Computed values

## Fe₈Ga₂Sn (space group C2/m)
r2SCAN results
shear modulus: 56 GPa
Young's modulus: 149 GPa

## Ag₂HgSiSe₂S₂ (space group C2)
HSE06 results
computed band gap: 1.26 eV

## Al₂SbP (space group R3m)
r2SCAN results
lattice thermal conductivity in its best direction at 300 K by the Boltzmann equation in r2SCAN: 42.02 W/(m K)
rise in the lattice thermal conductivity in r2SCAN at 300 K with one isotope of each element: 2.45 %

## Sc₅SbSe₅ (space group Cm)
r2SCAN results
volume: 22.8 Å³ per atom